Simulation summary

r²SCAN+rVV10 gives CsBr2Cl4 (space group #122) a formation energy per atom of -0.77 eV atom⁻¹.

DFT-r2SCAN predicts that NiInPaS3 (space group #63) has a formation energy per atom of -1.19 eV atom⁻¹.